Simulation summary

At the GAM level, HfNbAg (P4/nmm) shows a bulk modulus of 119 GPa. According to HSE06, tetragonal Sr-Ca compound Sr8Ca (I4/mmm) has a density of states within about 0.2 eV of the Fermi level of 1.085 states/eV per atom. At the r2SCAN+SOC level, neutral boron at an interstitial site in orthorhombic zirconium copper carbide Zr4CuC2 (Cmcm) (28-atom supercell) shows a density of states within about 0.4 eV of the Fermi level of 0.551 states/eV per atom. According to HSE06, the (110) surface of cubic neodymium nitride (Fm-3m) (thickness t = 3.5 Å) has a largest spin moment on one atom of 2.836 μB. At the PET-MAD-S 1.6 (machine-learned potential) level, monoclinic Mo-Ru compound MoRu6 (C2/m) shows an energy of formation of 0.09 eV per atom. At the r²SCAN level, a neutral S-on-C antisite in V2CS2 (P-3m1) (35-atom cell, from the pure elements) (remark: doubtful: it includes the strain energy of another functional's geometry) shows a defect formation energy of 0.88 eV. According to HSE06, the (110) surface of La2InGe (Amm2) (9.4 Å film) has a work function of 3.28 eV. According to SevenNet-0 (machine-learned potential), monoclinic Co-Pt-Ni compound Co4PtNi8 (C2/m) (remark: without LO-TO splitting) has a top optical phonon of 271 cm⁻¹. At the SOGGA level, the (110) surface of tetragonal Nb-Ir-Ga compound NbIr5Ga4 (P4/mmm) (thickness t = 8.3 Å) (remark: doubtful) shows a density of states within about 0.2 eV of the Fermi level of 0.604 states/eV per atom. At the r2SCAN+SOC level, neutral ruthenium on the germanium site in tetragonal ruthenium zinc gallium germanide Ru4Zn2GaGe (P4/mmm) (32-atom supercell) shows a density of states within about 0.4 eV of the Fermi level of 1.036 states/eV per atom. According to r²SCAN, monoclinic cesium strontium tin sulfide Cs2SrSn2S4 (C2/m) has a lattice constant a of 18.07 Å, a lattice constant b of 4.144 Å and a lattice constant c of 8.838 Å. According to SevenNet-l3i5 (machine-learned potential), tetragonal Fe-Pd-Zn compound FePd2Zn (P4/mmm) has a volume of 14.2 Å³ per atom. According to r2SCAN+SOC, a chlorine dopant on a phosphorus site in trigonal tantalum cobalt phosphide TaCo2P2 (P-3m1) (sublattice concentration 1/12) has a density of states within about 0.4 eV of the Fermi level of 0.570 states/eV per atom. According to HSE06, the (110) surface of WPd3Cu2 (P4/mmm) (5.9 Å film) (remark: doubtful: it includes the strain energy of another functional's geometry) has a surface energy of 1.86 J/m². At the optB86b-vdW level, a neutral Ag interstitial in CaPd2Ag4 (I4/mmm) (28-atom cell) shows a density of states within about 0.4 eV of the Fermi level of 0.357 states/eV per atom. At the r²SCAN level, tetragonal InLaMgSiO6 (I-4) (remark: doubtful) shows a hole mass (harmonic mean over directions) of 3.141 m_e. At the PBEsol level, the (11-20) surface of hexagonal tantalum tungsten carbide TaWC2 (P-6m2) (thickness t = 7.4 Å) shows a work function of 4.42 eV. At the r2SCAN+rVV10 level, tetragonal Ca-Ni-Zn compound Ca2NiZn7 (P-4m2) (remark: doubtful) shows a density of states within about 0.4 eV of the Fermi level of 0.428 states/eV per atom. At the PET-OMat-S (machine-learned potential) level, hexagonal strontium gold phosphide SrAuP (P-6m2) shows an energy of formation of -0.90 eV per atom. According to HSE06, tetragonal Ti-Ni compound Ti5Ni3 (P4/mmm) has a calculated band gap of 0.00 eV. According to HISS, the (110) surface of tetragonal Pd-Cu-Zn-Al compound PdCuZnAl (P4mm) (thickness t = 10.7 Å) has a work function of 4.74 eV. According to HSEsol, the (010) surface of Ag2ClBr (Fmm2) (5.9 Å film) has an electron affinity of 3.63 eV. According to r2SCAN+rVV10, a bismuth dopant on a silver site in chalcopyrite silver aluminum sulfide (sublattice concentration 1/8) has a substitution energy of 2.25 eV. At the LDA level, triclinic La-In-Ga compound La3In3Ga (P-1) shows a density of states within about 0.4 eV of the Fermi level of 0.905 states/eV per atom. At the HSE06+D3 level, a sheet of monoclinic indium selenide InSe2 (C2/m) (3-layer slab) shows a calculated band gap of 1.09 eV. At the PBEsol level, monoclinic GaZn2AgS2Se2 (Cm) shows a mean distance from Zn to its 4 nearest neighbours of 2.412 Å. At the PBEsol level, the (001) surface of monoclinic aluminum vanadium oxide Al2V2O7 (C2/c) (thickness t = 9.7 Å) shows a surface energy of 1.24 J/m². According to HSE06, the (001) surface of monoclinic Pt-Sn compound Pt3Sn4 (C2/m) (thickness t = 10.8 Å) has a density of states within about 0.2 eV of the Fermi level of 0.402 states/eV per atom. According to MVS, the (11-20) surface of rhombohedral gold antimonide AuSb (R-3m) (thickness t = 6.1 Å) has a work function of 4.68 eV. According to MVS, the (100) surface of tetragonal Pd-Au-Bi compound Pd2Au2Bi (P4/mbm) (thickness t = 14.5 Å) has a calculated band gap of 0.00 eV. At the HSE06 level, a zinc dopant on an indium site in triclinic Pt-Pd-In compound Pt4Pd5In4 (P-1) (sublattice concentration 1/8) shows a density of states within about 0.4 eV of the Fermi level of 0.295 states/eV per atom. According to HSE06, zinc blende scandium nitride (F-43m) has a median energy of the optical transitions of 7.414 eV.